Simulation summary

When Au substituting for Cu (next to 5 In and 9 Ni) in Ni5Cu3In4 [P3m1] (1 in 9) is calculated with DFT (LDA), the density of states within about 0.4 eV of the Fermi energy is 0.570 states/eV per atom.
When $\mathrm{P_{N}}$ (next to 3 Hf and 3 Zr) in Hf$_3$ZrC$_3$N [Cm] (1 out of 6) is calculated with DFT-HSE06, the density of states within about 0.4 eV of the Fermi energy is 0.128 states/eV per atom.
We ran DFT-PBEsol on $\mathrm{Au_{Pd}}$ in Hf$_4$PdGa [P4/mcc] (1 out of 4) and found that its density of states within about 0.4 eV of the Fermi energy is 1.052 states/eV per atom.
We ran HSE12 on $\mathrm{Ca_{In}}^{0}$ in CaCu$_4$In [F$\bar{4}$3m] (cell size N$_{atoms}$ = 24) and found that its density of states within about 0.4 eV of the Fermi energy is 0.269 states/eV per atom.
We ran DFT-r2SCAN on Li2OsCl6 [R-3] (remark: doubtful: the run may have ended in a false, metastable or unconverged electronic or spin state) and found that its density of states within about 0.4 eV of the Fermi energy is 0.344 states/eV per atom.
When $\mathrm{Pb_{Sn}}$ (next to 4 Ag, 1 Au, 2 Cu and 3 Sn) in AuAg$_4$CuSn$_4$ [Pm] (12.5% Pb doping) is calculated with TPSS, the density of states within about 0.4 eV of the Fermi energy is 0.341 states/eV per atom.
We ran DFT (LDA) on $\mathrm{Pd_{Sn}}^{0}$ (site 5 of 5) in PdAu$_2$Cu$_4$Sn$_5$ [P3m1] (cell size N$_{atoms}$ = 36) and found that its density of states within about 0.4 eV of the Fermi energy is 0.412 states/eV per atom.
We ran SOGGA on gallium(110) [Cmcm] (thickness t = 7.9 Å) and found that its density of states within about 0.4 eV of the Fermi energy is 0.359 states/eV per atom.
We ran r²SCAN+D3(BJ)-ATM on $\mathrm{Zn_{Ga}}$ in Rh$_7$Ga [Fm$\bar{3}$m] (1 out of 4) and found that its density of states within about 0.4 eV of the Fermi energy is 0.975 states/eV per atom.
When $\mathrm{N_{i}}^{0}$ in La$_6$RhSb$_2$ [P31m] (cell size N$_{atoms}$ = 27) is calculated with DFT-HSE06, the density of states within about 0.4 eV of the Fermi energy is 0.828 states/eV per atom.
When $\mathrm{Sn_{V}}$ in TiVMo$_6$ [P4/mmm] (1 out of 4) is calculated with rev-vdW-DF2, the density of states within about 0.4 eV of the Fermi energy is 0.734 states/eV per atom.
We ran rev-vdW-DF2 on $\mathrm{As_{Si}}$ (8-fold site) in Hf$_5$Si$_4$ [P6$_3$/mcm] (12.5% As doping) and found that its density of states within about 0.4 eV of the Fermi energy is 0.392 states/eV per atom.
We ran DFT-PBEsol on FeRhS$_4$ [P2$_1$/c] and found that its density of states within about 0.4 eV of the Fermi energy is 0.615 states/eV per atom.
We ran DFT-HSE06 on $\mathrm{Va_{O}}^{0}$ in Sc$_3$IrO [Cmcm] (cell size N$_{atoms}$ = 30) and found that its density of states within about 0.4 eV of the Fermi energy is 0.555 states/eV per atom.
We ran r²SCAN+SOC on Sr$_4$In$_2$Au$_6$SnGe$_7$ [I$\bar{4}$2m] and found that its density of states within about 0.4 eV of the Fermi energy is 0.267 states/eV per atom.
We ran DFT-PBEsol on CdZn$_2$STe$_2$ [C222] and found that its density of states within about 0.4 eV of the Fermi energy is 0.045 states/eV per atom, its modulus of rigidity (Hill average) is 24.37 GPa, its VRH-averaged elastic modulus E is 64.31 GPa and its Hill-averaged Poisson ratio is 0.320.
We ran r²SCAN+D3(BJ) on $\mathrm{Pd_{Te}}^{0}$ (3-fold site) in Pd$_2$Te$_3$ [R$\bar{3}$m] (cell size N$_{atoms}$ = 35) and found that its density of states within about 0.4 eV of the Fermi energy is 0.512 states/eV per atom.
We ran DFT-PBEsol on $\mathrm{Va_{Ba}}^{0}$ in Ba$_2$PdAu$_3$Ga$_4$ [P$\bar{4}$m2] (cell size N$_{atoms}$ = 30) and found that its density of states within about 0.4 eV of the Fermi energy is 0.511 states/eV per atom.
We ran DFT-HSE06 on lautite (CuAsS) and found that its density of states within about 0.4 eV of the Fermi energy is 0.015 states/eV per atom.
When a neutral Co vacancy in NbIrCo2 [P4/mmm] (32-atom cell) is calculated with DFT-r2SCAN, the density of states within about 0.4 eV of the Fermi energy is 0.806 states/eV per atom.
When $\mathrm{Va_{Rh}}^{0}$ in SrRhGa$_6$ [P4/mmm] (cell size N$_{atoms}$ = 32) is calculated with r²SCAN+SOC, the density of states within about 0.4 eV of the Fermi energy is 0.314 states/eV per atom.
When $\mathrm{Cu_{Co}}^{0}$ (site 2 of 2) in Co$_2$NiCu$_5$ [Pmm2] (cell size N$_{atoms}$ = 32) is calculated with DFT-r2SCAN, the density of states within about 0.4 eV of the Fermi energy is 0.618 states/eV per atom, the degree of spin polarisation around E$_F$ is -32.80 %, the net spin magnetisation per cell is 12.69 μB and the largest single-site spin moment (m$_{max}$) is 1.913 μB.
When $\mathrm{Va_{Si}}^{0}$ (site 3 of 3) in Co$_2$Ni$_2$Si$_3$Ge$_5$ [Cm] (cell size N$_{atoms}$ = 36) is calculated with DFT-HSE06, the density of states within about 0.4 eV of the Fermi energy is 0.238 states/eV per atom.
We ran DFT-HSE06 on $\mathrm{Bi_{Ge}}$ (site 1 of 3) in ordered Sn$_{0.4}$Ge$_{0.3}$Si$_{0.3}$ [Cm] (1 out of 9) and found that its density of states within about 0.4 eV of the Fermi energy is 0.147 states/eV per atom.
We ran BEEF-vdW on Nb$_2$PtAl$_3$ [P6$_3$/mmc] and found that its density of states within about 0.4 eV of the Fermi energy is 0.435 states/eV per atom.
When $\mathrm{La_{Hf}}$ in Hf$_2$TiSe$_4$Te$_2$ [C2/m] (1 out of 6) is calculated with BEEF-vdW, the density of states within about 0.4 eV of the Fermi energy is 0.311 states/eV per atom.
When $\mathrm{Va_{Ca}}^{0}$ in Ca$_2$RhPd [Fm$\bar{3}$m] (cell size N$_{atoms}$ = 32) is calculated with DFT-r2SCAN, the density of states within about 0.4 eV of the Fermi energy is 0.393 states/eV per atom.
When Si$_{55}$PC$_8$ [Cm] is calculated with DFT-PBEsol, the density of states within about 0.4 eV of the Fermi energy is 0.132 states/eV per atom.
We ran TM on ZrNi$_4$Cu [F$\bar{4}$3m] and found that its density of states within about 0.4 eV of the Fermi energy is 0.698 states/eV per atom.
When C substituting for O in La5Sn3O [P63/mcm] (1 in 4) is calculated with DFT-PBEsol, the density of states within about 0.4 eV of the Fermi energy is 0.753 states/eV per atom.
We ran DFT (LDA) on $\mathrm{Nb_{U}}$ (next to 2 Fe and 12 Si) in U$_3$Fe$_2$Si$_7$ [P2/m] (1 out of 6) and found that its density of states within about 0.4 eV of the Fermi energy is 1.342 states/eV per atom, its degree of spin polarisation around E$_F$ is 38.58 %, its net spin magnetisation per cell is 5.783 μB and its largest single-site spin moment (m$_{max}$) is 1.280 μB.
We ran DFT-PBEsol on a neutral Zn-on-Co antisite (site 1 of 2) in YCo2Zn [R3m] (32-atom cell) and found that its density of states within about 0.4 eV of the Fermi energy is 0.936 states/eV per atom, its degree of spin polarisation around E$_F$ is -25.69 %, its net spin magnetisation per cell is 15.38 μB and its largest single-site spin moment (m$_{max}$) is 1.250 μB.